Computed values

Calculations on an O atom (bonded to 2 In and 2 Ga; 3.90 Å from the defect) at an O vacancy (charge +2; the missing O was bonded to 1 In, 2 Ga and 1 Zn; nearest metals Ga at 2.1 Å, In at 2.2 Å, Ga at 2.3 Å, Zn at 2.4 Å and Ga at 3.6 Å) in amorphous InGaZnO$_{4}$ cooled from the melt at 270 K/ps with HSE06 on r2SCAN geometries (remark: such values missed their lab check; a learned potential made the glass) yield a quadrupole coupling C_Q of ¹⁷O of 1.91 MHz.